Simulation summary

harmonic transition-state theory on RPBE//rev-vdW-DF2 gives the reaction Ru(acac)3* → Ru(acac)2* + acac* on Ru(0001) precovered with 3.1 C2H5 per nm² (1.59 nm² cell, acac: acetylacetonate) (remark: a lower path may have been missed; any barrier to entering the layer is left out; only an estimate, as no saddle converged; may be too fast, as any rise to the separated fragments isn't counted) a log₁₀ of the reaction probability per gas-surface collision at 300 °C, without blocking by the layer of -39.3.